DFT results

formula & symmetry & system & functional & remark & energy of the overall reaction per atom removed [eV] \\
\hline
F-terminated α-Al₂O₃(0001) (15.3 F/nm²) & - & reaction Al* + 3 F* + 2 HBr(g) → Al vacancy + AlFBr2(g) + 2 HF(g) at a top Al atom (originally bonded to 3 O and 3 F), cell area 1.37 nm² & RPBE//r²SCAN+rVV10 & r2SCAN+rVV10 missed its lab check on which materials etch & 2.84 \\
surface-fluorinated wurtzite ZnO(101̄0), θ(F) = 11.9 nm⁻² & - & reaction Zn* + 2 F* + TMEDA(g) → Zn vacancy + ZnF2(TMEDA)(g) (TMEDA = tetramethylethylenediamine) at a top Zn atom (originally bonded to 4 F and 1 O), cell area 1.34 nm² & r²SCAN+rVV10 & not checked against measurements; the surface is metastable, as it has a lower form & 0.82 \\
β-phase ZrF₄(100) & - & reaction Zr* + 4 F* + 2 H(Me2amd)(g) → Zr vacancy + ZrF2(Me2amd)2(g) + 2 HF(g) (Me2amd = N,N'-dimethylacetamidinate) at a top Zr atom (originally bonded to 6 F), cell area 1.54 nm² & RPBE//r²SCAN+rVV10 & r2SCAN+rVV10 missed its lab check on which materials etch & 2.06 \\
alpha-AlF₃ (011̄2) slab with one surplus AlF₃ formula unit on the surface & - & reaction Al* + 3 F* + 2 C2H6(g) → AlF(C2H5)2(g) + 2 HF(g) at the added Al atom (originally bonded to 5 F), cell area 1.92 nm² & RPBE//r²SCAN+rVV10 & r2SCAN+rVV10 missed its lab check on which materials etch & 5.61 \\
bulk LaF3 & P-3c1 & etch reaction LaF3(s) + CH3SH(g) → LaF2(SCH3)(g) + HF(g) & ωB97M-V//r²SCAN+rVV10 & only r2SCAN+rVV10 has a lab check's verdict & 5.71 \\
amorphous AlOF & - & reaction Al* + 3 F* + 2 SiCl4(g) → Al vacancy + AlFCl2(g) + 2 SiFCl3(g) at a top Al atom (originally bonded to 4 F and 2 O), in a rebuilt form of the surface, 1.39 nm² cell & ωB97M-V//r²SCAN+rVV10 & r2SCAN+rVV10 missed its lab check on which materials etch; one site of one small amorphous model & 4.78 \\
Co bulk & P63/mmc & etch reaction Co(s) + HCOOH(g) → Co(HCOO)(g) + 0.5 H2(g) & RPBE//r²SCAN+rVV10 & only r2SCAN+rVV10 has a lab check's verdict & 3.33 \\
NiCl₂(101̄4) facet & - & reaction Ni* + 2 Cl* + 2 SMe2(g) → Ni vacancy + NiCl2(SMe2)2(g) at a top Ni atom (originally bonded to 5 Cl), cell area 1.44 nm² & ωB97M-V//r²SCAN+rVV10 & not checked against measurements; another spin state is close in energy & 1.35 \\
amorphous-phase HfF₄ & - & reaction Hf* + 4 F* + 3 SiI4(g) → Hf vacancy + HfFI3(g) + 3 SiFI3(g) at a top Hf atom (originally bonded to 6 F), cell area 1.39 nm² & ωB97M-V//r²SCAN+rVV10 & r2SCAN+rVV10 missed its lab check on which materials etch; one site of one small amorphous model & 2.34 \\
amorphous-phase GaF₃ & - & reaction Ga* + 3 F* + Al(CH3)3(g) → Ga vacancy + GaF2(CH3)(g) + AlF(CH3)2(g) at a top Ga atom (originally bonded to 5 F), cell area 1.39 nm² & ωB97M-V//r²SCAN+rVV10 & r2SCAN+rVV10 missed its lab check on which materials etch; one site of one small amorphous model & 1.35 \\
MgCl₂ bulk & R-3m & etch reaction MgCl2(s) + iPrOH(g) → MgCl(OiPr)(g) + HCl(g) & HSE06-D3(BJ)//r²SCAN+rVV10 & only r2SCAN+rVV10 has a lab check's verdict & 3.65 \\
delta-ZnCl₂ (100) & - & reaction Zn* + 2 Cl* + H(Me2amd)(g) → Zn vacancy + ZnCl(Me2amd)(g) + HCl(g) (Me2amd = N,N'-dimethylacetamidinate) at a top Zn atom (originally bonded to 4 Cl), cell area 1.82 nm² & ωB97M-V//r²SCAN+rVV10 & r2SCAN+rVV10 missed its lab check on which materials etch & 3.04 \\
SnF₄ bulk & I4/mmm & etch reaction SnF4(s) + PMe3(g) → SnF4(PMe3)(g) & rev-vdW-DF2//r²SCAN+rVV10 & only r2SCAN+rVV10 has a lab check's verdict & 0.04 \\
fluorinated m-ZrO₂(1̄11) with 18.0 F/nm² & - & reaction Zr* + 4 F* + 3 SiH4(g) → Zr vacancy + ZrH3F(g) + 3 SiH3F(g) at a top Zr atom (originally bonded to already come out onto the surface, 6.4 Å from its site, and has 6 F), 1.33 nm² supercell with the surface rebuilt & RPBE//r²SCAN+rVV10 & r2SCAN+rVV10 missed its lab check on which materials etch; the surface has many rebuilt forms, and lower ones may exist; the surface is metastable, as it has a lower form & 4.66 \\
sixfold-coordinated site on ScF₃(100) & - & reaction Sc* + 3 F* + 3 Al(CH3)3(g) → Sc vacancy + Sc(CH3)3(g) + 3 AlF(CH3)2(g) at a top Sc atom (originally bonded to 6 F), cell area 1.62 nm² & rev-vdW-DF2//r²SCAN+rVV10 & r2SCAN+rVV10 missed its lab check on which materials etch; includes a rearrangement of the surface; the vacancy's form may be peculiar to r2SCAN+rVV10 & 6.04 \\
β-ZrF4(-111) & - & reaction Zr* + 4 F* + SiCl4(g) → Zr vacancy + ZrF3Cl(g) + SiFCl3(g) at a top Zr atom (originally bonded to 6 F), 1.80 nm² cell & RPBE//r²SCAN+rVV10 & r2SCAN+rVV10 missed its lab check on which materials etch & 0.30 \\
MgF₂ bulk & P42/mnm & etch reaction MgF2(s) + 2 CO(g) → MgF2(CO)2(g) & rev-vdW-DF2//r²SCAN+rVV10 & only r2SCAN+rVV10 has a lab check's verdict & 3.03 \\
AgCl bulk & Fm-3m & etch reaction AgCl(s) + CH4(g) → Ag(CH3)(g) + HCl(g) & ωB97M-V//r²SCAN+rVV10 & only r2SCAN+rVV10 has a lab check's verdict & 4.01 \\
LaCl₃ bulk & P63/m & etch reaction LaCl3(s) + 2 CH4(g) → LaCl(CH3)2(g) + 2 HCl(g) & RPBE//r²SCAN+rVV10 & only r2SCAN+rVV10 has a lab check's verdict & 6.84 \\
amorphous HfO2 with 6.7 F per nm² & - & reaction Hf* + 4 F* + 3 Hhfac(g) → Hf vacancy + HfF(hfac)3(g) + 3 HF(g) at a top Hf atom (originally bonded to 5 F and 1 O), 1.19 nm² cell & rev-vdW-DF2//r²SCAN+rVV10 & r2SCAN+rVV10 missed its lab check on which materials etch; one patch of a glass that a learned potential made; the surface is metastable, as it has a lower form & 3.15 \\
amorphous-phase HfOF₂ & - & reaction Hf* + 4 F* + 4 HCl(g) → Hf vacancy + HfCl4(g) + 4 HF(g) at a top Hf atom (originally bonded to 6 F), cell area 1.39 nm² & r²SCAN+rVV10 & this method missed its lab check on which materials etch; one site of one small amorphous model & 3.71 \\
In₂O₃ bulk & Ia-3 & etch reaction 1/2 In2O3(s) + 3 HCl(g) + N2H4(g) → InCl3(N2H4)(g) + 1.5 H2O(g) & RPBE//r²SCAN+rVV10 & only r2SCAN+rVV10 has a lab check's verdict; the last uptake includes an O atom's return to its site & -2.15 \\
YF₃ bulk & Pnma & etch reaction YF3(s) + 2 NH3(g) → YF3(NH3)2(g) & rev-vdW-DF2//r²SCAN+rVV10 & only r2SCAN+rVV10 has a lab check's verdict & 1.84 \\
β-phase PbF₂(111) & - & reaction Pb* + 2 F* + 2 Hhfac(g) → Pb vacancy + Pb(hfac)2(g) + 2 HF(g) at a top Pb atom (originally bonded to 7 F), cell area 1.35 nm² & HSE06-D3(BJ)//r²SCAN+rVV10 & r2SCAN+rVV10 missed its lab check on which materials etch; the vacancy's form may be peculiar to r2SCAN+rVV10 & 2.45 \\
CuCl₂(001) facet & - & reaction Cu* + 2 Cl* + 2 CH3CN(g) → Cu vacancy + CuCl2(CH3CN)2(g) at a top Cu atom (originally bonded to 4 Cl), cell area 1.67 nm² & HSE06-D3(BJ)//r²SCAN+rVV10 & not checked against measurements; a lower magnetic state may exist; its electronic state is in doubt & 2.31 \\
fluorinated (111)-oriented slab of bixbyite Y₂O₃ with 3.1 × 10¹⁴ fluorine atoms per cm² & - & reaction Y* + 3 F* + 2 CH4(g) → Y vacancy + YF(CH3)2(g) + 2 HF(g) at a top Y atom (originally bonded to 3 O and 3 F), cell area 1.94 nm² & rev-vdW-DF2//r²SCAN+rVV10 & r2SCAN+rVV10 missed its lab check on which materials etch & 13.24 \\
Cu(111) with an adatom & - & reaction Cu* + 2 Hacac(g) → Cu(acac)2(g) + H2(g) at the added Cu atom (originally bonded to 3 Cu), 1.37 nm² cell & rev-vdW-DF2//r²SCAN+rVV10 & not checked against measurements & 0.44 \\
bulk CoCl2 & R-3m & etch reaction CoCl2(s) + CH4(g) → CoCl(CH3)(g) + HCl(g) & r²SCAN+rVV10 & - & 4.26 \\